ThLa₂CaN₄(100) slab (I4/mmm), 12.8 Å thin film / PET-OMat-S (machine-learned potential) / surface energy: 0.65 J m-2
RhSrBaGe(11-20) slab (R3m), 8.6 Å thin film / PET-MAD-S 1.6 (machine-learned potential) / surface energy: 0.62 J m-2
SnAu (Pm-3m), (110) surface, 7.4 Å film / PET-MAD-S 1.6 (machine-learned potential) / surface energy: 0.46 J m-2
CuAg₂SbSe₄(100) slab (I-42m), 8.6 Å thin film / MACE-MPA-0 (machine-learned potential) / surface energy: 0.39 J m-2